First-principles data

1. V6PtGa in Pm-3, neutral Pt vacancy, 32-atom cell, from the pure elements: WC (remark: doubtful: it includes the strain energy of another functional's geometry) E_f 4.99 eV
2. zinc blende beryllium sulphide, silicon-on-sulfur substitution (Si(S)), 1 in 27: TASK theoretical largest gap near E_F 1.911 eV, theoretical electronic gap between occupied and empty levels 0.000 eV [measured: undoped BeS (F-43m): band gap = 5.5 eV]
3. rhombohedral N3NbTa5 in R3, rhombohedral, titanium-on-tantalum substitution (Ti(Ta)) (site 3 of 3), 1 in 20: HSE06 near-Fermi-level density of states (DOS, window half-width ≈ 0.4 eV) 0.338 states/eV per atom
4. trigonal O8Si2Sr3V in P-3m1, trigonal, neutral strontium vacancy (Vac(Sr)) (6-fold site), 42-atom cell: CAM-B3LYP theoretical electronic gap between occupied and empty levels 5.249 eV, total magnetization of the cell 7 μ_B, largest on-site spin moment 2.425 μ_B
5. monoclinic KRbS4Sb2 in C2, monoclinic: HSE06 theoretical largest gap near E_F 2.456 eV, theoretical electronic gap between occupied and empty levels 2.456 eV
6. tetragonal CaCuRuSi2 in I-4m2, tetragonal, (1 0 0) slab, 9.9 Å film: LDA near-Fermi-level density of states (DOS, window half-width ≈ 0.2 eV) 0.522 states/eV per atom
7. tetragonal ClI5Rb2W in I4mm, tetragonal: GGA-PBEsol volume 37.0 Å³/atom
8. tetragonal Al2NbV in P4/mmm, tetragonal, chromium-on-vanadium substitution (Cr(V)), 12.5% Cr: GGA-PBEsol near-Fermi-level density of states (DOS, window half-width ≈ 0.4 eV) 0.702 states/eV per atom, spin polarisation of the electronic states near the Fermi level 2.32 %, total magnetization of the cell 0.692 μ_B, largest on-site spin moment 0.712 μ_B